With r2SCAN+rVV10, we obtain for Sn₃GeTe₄ (Pm) a ΔH_f of -0.20 eV per atom.
Calculations on CuO (Cccm) (transition: Néel) with HSE06 fit to orders yield a Curie–Weiss temperature Θ_CW from a spin-model fit to HSE06 energies of magnetic orders of -157 K.
With HSE06 fit to orders, we obtain for LaBiFe₂O₆ (R3) (transition: Curie) a Curie temperature T_C in the mean-field approximation (energy-mapping method, HSE06) of 796 K, a Curie–Weiss temperature Θ_CW from a spin-model fit to HSE06 energies of magnetic orders of -888 K and a magnon bandwidth W from a fit to HSE06 energies of magnetic configurations of 82 meV.
With r2SCAN meta-GGA, we obtain for a (101̄2) slab of hcp Fe (remark: perhaps lowered by a distortion) a surface energy σ of 1.63 J m⁻². In experiments on Fe (δ, Im-3m), the mean surface energy is 1.91 J/m² (at melting point, in argon, zero creep).